Calculated properties

a regular Si-Si bond with added 2 H near the interface of SiO2 on Si0.75Ge0.25(001) strained to Si (Si0.75Ge0.25 side of interface 1, d = 1.6 Å) was studied in TASK (remark: one site in one model; shallow levels aren't counted; includes a wider rearrangement of the stack; its depth differs with its charge), where its charge state with the lowest formation energy at every Fermi level in the Si0.75Ge0.25 gap equals 0.00 e.